Simulation summary

At the r2SCAN+rVV10 level, Au2Sn3 (P63/mmc) shows a computed E_gap of 0.00 eV.
At the r2SCAN+rVV10 level, tetragonal Mg2Rh (I4/mmm, No. 139) shows a V/N of 16.7 Å³/atom.
At the HSEsol level, cubic Cd3HgO4 (Pm-3m, No. 221) shows a theoretical density of 9.67 g cm⁻³ and an energy relative to the most stable decomposition products of 67 meV atom⁻¹.
According to r2SCAN+rVV10, the (01-15) surface of In3Te2 (R-3m) has a surface formation energy of 0.36 J/m2.
According to PET-MAD, on structures that it relaxed and DFT didn't, the (100) facet of cubic AlNTi3 (Pm-3m, No. 221) (remark: on the TiAl side of (100), next to Ti) has an energy barrier for H2O(ads) dissociation from a machine learning force field (MLFF), with structures optimised by the same model of 0.64 eV and a H2O dissociation TS energy from a machine-learning potential on structures it optimized of -0.285 eV.
According to r2SCAN+rVV10, monoclinic Co2MnSe4 (C2/m, No. 12) has a computed E_gap of 0.00 eV.
According to r2SCAN meta-GGA, the (10-10) facet of hexagonal B2K3O12Ta3 (P-62m, No. 189) has a surface formation energy of 1.12 J/m2.
Experiment gives TiO2 (Pbca) a formation enthalpy of -941.8 kJ/mol, or -3.254 eV/atom (brookite, 298 K). At the r2SCAN meta-GGA level, brookite titania (Pbca, No. 61) shows a ΔHf of -3.32 eV per atom.
According to the study of adsorption in HSE06 (starting from r2SCAN's structures), the (0001) facet of rhombohedral MgHfO3 (magnesium hafnate) (R-3, No. 148) has a hybrid-DFT (HSE06) adsorption energy for *F of 2.137 eV.
At the HSE06 hybrid DFT level, MgHg4Te5 (Cmc21) shows a computed direct band gap of 0.62 eV and a bandgap calculated with spin–orbit coupling (SOC) of 0.34 eV.
At the learned potential, on a structure that it relaxed and DFT didn't level, the (401) facet of orthorhombic As4Ni8TmZr (Cmmm, No. 65) shows a ΔE_N* (MLFF energy and relaxation, not DFT-relaxed) of -0.01 eV.
At the r2SCAN meta-GGA level, tetragonal Li2S4SiZn (I-4, No. 82) shows a bulk modulus B0 of 49 GPa.